DFT results

Formula & Symmetry & Case & Method & Remark & Result & observed \\
\hline
MgZnSe2 & P3m1 & - & LAK & doubtful: it includes the strain energy of another functional's geometry & formation enthalpy -1.15 eV atom⁻¹ & - \\
Mg3ZnO4 & P4/mmm & -4.5% uniaxial strain along [001], other dimensions held & PBEsol & - & E_strain 21.25 meV per atom; uniaxial tensile stress (negative in compression) -17.19 GPa & - \\
BaPbSn2O6 & Amm2 & -1% biaxial strain in the (001) plane & r2SCAN & - & atomic volume 13.7 Å3/atom & - \\
K4Cd2CS2 & P4/mmm, #123 & - & PET-MAD-S 1.6 (machine-learned potential) & - & formation enthalpy -0.11 eV atom⁻¹ & - \\
hexagonal diamond elemental tin & P63/mmc, #194 & - & PBEsol & - & polycrystalline shear modulus in the Voigt-Reuss-Hill approximation 22.89 GPa; VRH-averaged elastic modulus E 58.19 GPa; C11 75.96 GPa; C12 29.34 GPa; C13 20.63 GPa; C33 88.16 GPa & Sn (β (tetragonal), I41/amd): shear modulus 20.6 GPa; Sn (β, I41/amd): Young's modulus 50 GPa \\
Si3H & - & freestanding sheet, -1% equibiaxial in-plane strain & HSE06 & - & E_vac − E_VBM 4.90 eV & - \\
In8P7As & R3 & -3.6% uniaxial strain along [0001] & PBE+D3 & - & atomic volume 23.8 Å3/atom & - \\
ZrHf2S4Se2 & P3m1 & -0.5% biaxial strain in the (0001) plane & PET-MAD-S 1.6+D3(BJ) (machine-learned potential) & - & E_strain 0.373 meV per atom; mean biaxial stress (tension positive) -0.695 GPa & - \\
ScTaO4 & Pnc2 & +0.8% uniaxial strain along [001] & MACE-MPA-0 (machine-learned potential) & - & E_strain 0.372 meV per atom; uniaxial tensile stress (negative in compression) 1.244 GPa & - \\
GeSi2O6 & C2, #5 & under uniaxial strain of +2.4% in the [001] direction & LDA & - & theoretical min. direct gap 5.323 eV & - \\
BaSr2Nb3O9 & P4/mmm, #123 & - & SevenNet-0 (machine-learned potential) & - & bulk modulus B 170 GPa & - \\
WMoS4 & Cc, #9 & - & rev-vdW-DF2 & - & atomic volume 17.9 Å3/atom & - \\
Mg5S4Se & R3m, #160 & - & PET-MAD-S 1.6 (machine-learned potential) & - & minimum optical phonon frequency ω_min at the Γ point (imaginary modes negative) 45.18 cm⁻¹ & - \\
PbHgSeTe & R3m, #160 & at 1 GPa & r2SCAN & - & DOS within ~0.2 eV of E_F 0.226 states/eV per atom; average electron speed at the Fermi level 4.940 10⁵ m/s & - \\
SnSi3 & R3m & - & PBEsol & - & unit-cell parameter a 4.035 Å; c lattice constant 19.86 Å; density ρ 3.612 g/cc; average nearest-neighbor distance 2.411 Å; shortest Si nearest-neighbour distance 2.343 Å; maximum distance from Si to its first-shell neighbors 2.594 Å & - \\
diindium pentatelluride & I4/m, #87 & - & AM05 & - & formation enthalpy -0.21 eV atom⁻¹ & In2Te5 (phase not stated): formation enthalpy -175.3 kJ/mol, or -0.2596 eV/atom (298.15 K) \\
Sr2RuNbO6 & P4/mmm & at 4.5 GPa & r2SCAN & doubtful & DOS within ~0.2 eV of E_F 0.144 states/eV per atom; spin polarization P close to the Fermi level -86.16 %; maximum atom-resolved spin moment 0.605 μ_B & - \\
Hf2TiN2O & I4/mmm, #139 & - & PBE & - & DOS within ~0.2 eV of E_F 0.476 states/eV per atom & - \\
BaSrNb2O6 & P4/mmm, #123 & in the unit cell of BaSrPb2O6 & RPBE & - & DOS within ~0.2 eV of E_F 0.304 states/eV per atom & - \\
VGe3 & Pm-3n, #223 & - & r2SCAN & doubtful & spin polarization P close to the Fermi level -11.54 % & - \\
Al3GaSb2As2 & Fmm2, #42 & (001) plane strained biaxially by +0.8% & PBE & - & maximum distance from As to its first-shell neighbors 2.555 Å; strain along the (001) plane normal -0.738 % & - \\
GeBiSbTe4 & P2/m, #10 & (100) plane strained biaxially by +2% & PBE & - & atomic volume 31.8 Å3/atom & - \\
Sn2PbSi5 & Cmm2 & +2% biaxial strain in the (001) plane, other dimensions held & GFN1-xTB (tight binding) & - & E_strain 10.05 meV per atom; mean biaxial stress (tension positive) 2.987 GPa & - \\
MgZnS2 & Cm, #8 & (001) plane strained biaxially by +2.4% & PBEsol & - & atomic volume 21.4 Å3/atom & - \\